{"formula": "reaction HCl* + O* → OH* + Cl* on Si-terminated C54-TiSi2(111)", "xc": "rev-vdW-DF2", "remark": "this method missed its lab check; a lower minimum lies just before the saddle; the top lies below the separated reactants or products", "E_act vs. separately adsorbed reactants [eV]": -0.05}
{"formula": "reaction Ti(N(CH3)2)3(Cp)* + H* → Ti(N(CH3)2)2(Cp)* + HN(CH3)2* on Al-terminated Al3Ti(110)", "xc": "optB88-vdW//rev-vdW-DF2", "remark": "the same calculation in rev-vdW-DF2 missed its lab check; a lower path, on which other bonds change too, may exist; only an estimate, as no saddle converged", "E_act vs. separately adsorbed reactants [eV]": 1.36}
{"formula": "reaction Ni(Me-amd)2* + H* → Ni(Me-amd)* + HMe-amd* on Ni-terminated δ-Ni2Si(100) (axes b < a < c)", "case": "HMe-amd: N,N'-dimethylacetamidine, Me-amd: N,N'-dimethylacetamidinate", "xc": "optB88-vdW//rev-vdW-DF2", "remark": "the same calculation in rev-vdW-DF2 missed its lab check; the saddle is only one stage's, and another may be higher; the barrier may be far too high, as the path may not begin at the reactant's lowest pose; DFT didn't follow the whole path", "E_act vs. separately adsorbed reactants [eV]": 0.88}
{"formula": "cyclo[C(C(C)(CH3))CHCHC(CO)CHCH](ads) + O(ads) → cyclo[C(C(C)(CH2))CHCHC(CO)CHCH](ads) + OH(ads) on Ru(10-11)", "xc": "r2SCAN+rVV10//rev-vdW-DF2", "remark": "the same calculation in rev-vdW-DF2 missed its lab check", "E_act vs. separately adsorbed reactants [eV]": 1.26}
{"formula": "N2H4* + F* → NH2NH* + HF* on the N-terminated ε-TaN(10-11) surface", "xc": "rev-vdW-DF2", "remark": "this method missed its lab check; a reactant or product has no intact minimum", "E_act vs. separately adsorbed reactants [eV]": 1.83}
{"formula": "C2H5* + O* → C2H4* + OH* step on the (110) surface of Mo", "xc": "r2SCAN+rVV10//rev-vdW-DF2", "remark": "the same calculation in rev-vdW-DF2 missed its lab check", "E_act vs. separately adsorbed reactants [eV]": 1.32}
{"formula": "CH3N(CH3)CH2CHN(CH3)CH3* + O* → CH3N(CH3)CH2CN(CH3)CH3* + OH* step on the (111) surface of Ni", "xc": "r2SCAN+rVV10//rev-vdW-DF2", "remark": "the same calculation in rev-vdW-DF2 missed its lab check", "E_act vs. separately adsorbed reactants [eV]": 1.13}
{"formula": "reaction Rh(MeCp)(chd)* + H* → Rh(chd)* + MeCpH* on Rh(111)", "case": "MeCpH: 1-methylcyclopentadiene, chd: 1,3-cyclohexadiene", "xc": "RPBE//rev-vdW-DF2", "remark": "the saddle is only one stage's, and another may be higher; DFT didn't follow the whole path; the saddle is mainly another motion than the bond's breaking", "E_act vs. separately adsorbed reactants [eV]": 0.95}
{"formula": "reaction AlH3* + ScCl3* → AlH3Cl* + ScCl2* on the Al/Sc-terminated Al3Sc(111) surface", "xc": "rev-vdW-DF2", "remark": "this method missed its lab check; the saddle is only one stage's, and another may be higher; DFT didn't follow the whole path; the top lies below the separated reactants or products", "E_act vs. separately adsorbed reactants [eV]": 0.62}
{"formula": "CH(a) + O(a) → OH(a) + C(a) step at the cobalt (0001) surface", "xc": "rev-vdW-DF2", "remark": "this method missed its lab check", "E_act vs. separately adsorbed reactants [eV]": 1.62}
{"formula": "formation of CH3CH(CH3)CH3* and Al* from Al(CH3CH(CH2)CH3)* and H* on the Al/Ni-terminated (110) surface of NiAl", "xc": "r2SCAN+rVV10//rev-vdW-DF2", "remark": "the same calculation in rev-vdW-DF2 missed its lab check", "E_act vs. separately adsorbed reactants [eV]": 1.91}
{"formula": "MoNF2_ads + H_ads → MoNF_ads + HF_ads on Mo2N(001) (β phase, Mo/N-terminated)", "xc": "r2SCAN+rVV10//rev-vdW-DF2", "remark": "the same calculation in rev-vdW-DF2 missed its lab check", "E_act vs. separately adsorbed reactants [eV]": 1.91}
{"formula": "Ir(CH2CHCH2)2* + O* → Ir(CH2CHCH2)* + CH2CH(CH2)O* step on the (111) surface of Ir", "xc": "rev-vdW-DF2", "remark": "this method missed its lab check; the barrier may be far too high, as the path may not begin at the reactant's lowest pose; only an estimate, as no saddle converged", "E_act vs. separately adsorbed reactants [eV]": 1.88}
{"formula": "reaction Cu(hfac)(vtms)* + H* → Cu(vtms)* + Hhfac* on Al-terminated θ-CuAl2(001)", "case": "Hhfac: hexafluoroacetylacetone (enol), hfac: hexafluoroacetylacetonate, vtms: vinyltrimethylsilane, SiC5H12", "xc": "r2SCAN+rVV10//rev-vdW-DF2", "remark": "the same calculation in rev-vdW-DF2 missed its lab check; only an estimate, as no saddle converged", "E_act vs. separately adsorbed reactants [eV]": 0.81}
{"formula": "the reaction Ti(CH3)Cl3* + AlI2* → Ti(CH3)Cl2* + AlClI2* on Al-terminated γ-TiAl(110)", "xc": "rev-vdW-DF2", "remark": "this method missed its lab check", "E_act vs. separately adsorbed reactants [eV]": 0.44}
{"formula": "reaction Ir(Cp)* + H* → Ir* + CpH* on Al/Ir-terminated IrAl(110)", "xc": "rev-vdW-DF2", "remark": "this method missed its lab check; only an estimate, as no saddle converged", "E_act vs. separately adsorbed reactants [eV]": 2.70}
{"formula": "reaction H2O* + O* → 2 OH* on Si-terminated tetragonal MoSi2(112) precovered with 14.5 O per nm²", "case": "slab area 1.24 × 10⁻¹⁴ cm² per cell", "xc": "r2SCAN+rVV10//rev-vdW-DF2", "remark": "the same calculation in rev-vdW-DF2 missed its lab check on clean surfaces' barriers; the surface itself rearranges; the layer has a lower arrangement that the search missed; the layer rearranges into a lower form than its reference; may include a further rebuilding of the surface", "E_act vs. separately adsorbed reactants [eV]": 0.14}
{"formula": "reaction Ti(N(CH3)2)2* + H* → Ti(N(CH3)2)* + HN(CH3)2* on Si-terminated TiSi(210) (axes b < c < a)", "xc": "r2SCAN+rVV10//rev-vdW-DF2", "remark": "the same calculation in rev-vdW-DF2 missed its lab check; a lower minimum lies just before the saddle; only an estimate, as no saddle converged", "E_act vs. separately adsorbed reactants [eV]": 1.21}
{"formula": "the reaction MoBr2* + H* → MoBr* + HBr* on Si-terminated Mo3Si(110)", "xc": "optB88-vdW//rev-vdW-DF2", "remark": "the same calculation in rev-vdW-DF2 missed its lab check; the top lies below the separated reactants or products", "E_act vs. separately adsorbed reactants [eV]": 1.22}
{"formula": "WO(CH3)F3* + H* → WOF3* + CH4* step on the (110) surface of W", "xc": "optB88-vdW//rev-vdW-DF2", "remark": "the same calculation in rev-vdW-DF2 missed its lab check", "E_act vs. separately adsorbed reactants [eV]": 1.18}
{"formula": "the reaction Cu(dmap)2* + O* → Cu(CH3N(CH3)CH2C(CH3)O)(dmap)* + OH* on Cu(111)", "case": "dmap: 1-dimethylamino-2-propoxide", "xc": "rev-vdW-DF2", "remark": "this method missed its lab check", "E_act vs. separately adsorbed reactants [eV]": 0.83}
{"formula": "the reaction NH3* + I* → NH2* + HI* on Si-terminated ZrSi2(021) (axes c < a < b)", "xc": "RPBE//rev-vdW-DF2", "E_act vs. separately adsorbed reactants [eV]": 1.51}
{"formula": "Al(CH3)3* + RuCl4* → Al(CH3)3Cl* + RuCl3* step on the (100) surface of RuAl with Al termination", "xc": "rev-vdW-DF2", "remark": "this method missed its lab check; close to its periodic image, so may depend on the cell's size; further bonds break past the saddle", "E_act vs. separately adsorbed reactants [eV]": 0.60}